compound & space group & system & theory & mean distance from the K site to its 12 nearest neighbours [Å] \\
\hline
CsKHgF6 & P3m1 & on the lattice of CsRbHgF6 & r2SCAN & 3.071 \\